| compound | symmetry | case | functional | remark | result |
|---|---|---|---|---|---|
| La2Y2Hf3 | Amm2 | - | PET-OMAD-S (machine-learned potential) | - | volume 27 Å³ per atom |
| CsK3Mg2Pb2 | Pm, No. 6 | Sc-for-Mg substitution (ScMg), 1/8 substitution | LDA | doubtful: it includes the strain energy of another functional's geometry | substitution energy 1.3 eV |
| WMo3S6Te2 | P3m1, No. 156 | Fe-for-Mo substitution (FeMo) (site 3 of 3), dopant: Fe, 16.7% | rVV10 | doubtful: the moment doesn't fit the electron count, so bands are partly filled on this k-mesh | net spin moment of the cell 1.388 μB; largest spin moment on one atom 1.506 μB |
| Ti6Ga2P | P-62m, No. 189 | Al-for-Ga substitution (AlGa), 1/6 substitution | optB86b-vdW | doubtful: it includes the strain energy of another functional's geometry | substitution energy 0.5 eV |
| VMoMnFeAl | R3m | (11-20) surface, 4.1 Å film | r²SCAN | - | work function 4.7 eV |
| (110) Ta8Ru surface | I4/mmm, No. 139 | 6.9 Å thick | r²SCAN | - | mean distance to the nearest neighbour 2.761 Å; distance between the film's outermost nuclei 4.527 Å; shortest distance between two atoms 2.712 Å |
| Ag2BC11F10 | Cm, No. 8 | near configuration | rVV10 | doubtful: the reference from which the result counts may be unsound | interaction energy of the pair (negative for attraction) -1.978 eV |
| TaNb2WSe8 | Imm2, No. 44 | - | r2SCAN+D3(BJ) | - | lattice constant a 3.420 Å; lattice constant b 25.41 Å; lattice constant c 5.923 Å |
| (010) Mg2NiGa3 surface | Cmcm, No. 63 | 4.2 Å thick | r²SCAN | - | work function 4.0 eV |
| Ca3IrAl3Si2 | - | (10-10) surface slab, ca. 12 Å thick, in the ordered crystal's own setting, outermost Ca sites occupied by Mg | GGA-PBEsol | - | work function 4.1 eV |
| (010) FeN2 surface | Pnnm, No. 58 | 6.8 Å thick | r²SCAN | - | density of states within about 0.2 eV of the Fermi level 0.388 states/eV per atom |
| (10-10) TiFeP surface | P-62m, No. 189 | 20.4 Å thick | GGA-PBEsol | - | net moment 0.1 μB per atom |
| VPd2 | Immm, No. 71 | - | HSE | - | density of states within about 0.2 eV of the Fermi level 0.629 states/eV per atom; mean Fermi velocity 5.389 10⁵ m/s |
| InGaSbBi | I2_12_12_1, No. 24 | - | MACE-MPA-0 (machine-learned potential) | - | energy of formation -0.1 eV per atom |
| In8As3Sb5 | R3m, No. 160 | neutral In vacancy (VIn) (site 6 of 8), 48-atom simulation cell | HSE | doubtful: the moment doesn't fit the electron count, so bands are partly filled on this k-mesh | calculated gap between filled and empty levels 0.000 eV; net spin moment of the cell 1.993 μB; largest spin moment on one atom 0.101 μB |
| (11-20) Nb3TiC2Ge2 surface | P3m1, No. 156 | 7.9 Å thick | r²SCAN | - | work function 3.9 eV |